When La0.58Zr0.42O1.71 glass is calculated with r2SCAN+rVV10 (remark: a learned potential made the glass), the harmonic specific heat at 100 K is 0.175 kJ/(kg K), the harmonic specific heat at 150 K is 0.255 kJ/(kg K), the harmonic specific heat at 200 K is 0.311 kJ/(kg K), the harmonic specific heat at 250 K is 0.350 kJ/(kg K), the harmonic specific heat at 300 K is 0.377 kJ/(kg K) and the harmonic specific heat at 400 K is 0.409 kJ/(kg K).
When Al0.78P0.22O1.72 glass is calculated with r2SCAN+rVV10 (remark: a learned potential made the glass), the harmonic specific heat at 100 K is 0.239 kJ/(kg K), the harmonic specific heat at 150 K is 0.403 kJ/(kg K), the harmonic specific heat at 200 K is 0.546 kJ/(kg K), the harmonic specific heat at 250 K is 0.665 kJ/(kg K), the harmonic specific heat at 300 K is 0.762 kJ/(kg K) and the harmonic specific heat at 400 K is 0.902 kJ/(kg K).
We ran r2SCAN+rVV10 on HfOxNy glass (N/(N+O) = 0.5) (remark: a learned potential made the glass) and found that its harmonic specific heat at 500 K is 0.285 kJ/(kg K) and its harmonic specific heat at 600 K is 0.295 kJ/(kg K).
We ran r2SCAN+rVV10 on amorphous Ge30As7S35Te28 (remark: a learned potential made the glass) and found that its harmonic specific heat at 500 K is 0.327 kJ/(kg K) and its harmonic specific heat at 600 K is 0.330 kJ/(kg K).
We ran r2SCAN+rVV10 on Al0.56Si0.44OxNy glass (N/(N+O) = 0.29) (remark: a learned potential made the glass) and found that its harmonic specific heat at 500 K is 0.990 kJ/(kg K) and its harmonic specific heat at 600 K is 1.05 kJ/(kg K).
We ran r2SCAN on N18Si5W77 glass (remark: a learned potential made the glass; some cells are partly ordered) and found that its harmonic specific heat at 100 K is 0.0991 kJ/(kg K), its harmonic specific heat at 150 K is 0.123 kJ/(kg K), its harmonic specific heat at 200 K is 0.137 kJ/(kg K), its harmonic specific heat at 250 K is 0.146 kJ/(kg K), its harmonic specific heat at 300 K is 0.152 kJ/(kg K) and its harmonic specific heat at 400 K is 0.160 kJ/(kg K).
We ran r2SCAN+rVV10 on amorphous Ti59La41 oxide (remark: a learned potential made the glass) and found that its harmonic specific heat at 100 K is 0.199 kJ/(kg K), its harmonic specific heat at 150 K is 0.298 kJ/(kg K), its harmonic specific heat at 200 K is 0.374 kJ/(kg K), its harmonic specific heat at 250 K is 0.429 kJ/(kg K), its harmonic specific heat at 300 K is 0.469 kJ/(kg K) and its harmonic specific heat at 400 K is 0.520 kJ/(kg K).
We ran r2SCAN+rVV10 on amorphous Si35Al31B20P14 oxide (remark: a learned potential made the glass) and found that its harmonic specific heat at 100 K is 0.276 kJ/(kg K), its harmonic specific heat at 150 K is 0.431 kJ/(kg K), its harmonic specific heat at 200 K is 0.563 kJ/(kg K), its harmonic specific heat at 250 K is 0.675 kJ/(kg K), its harmonic specific heat at 300 K is 0.770 kJ/(kg K) and its harmonic specific heat at 400 K is 0.914 kJ/(kg K).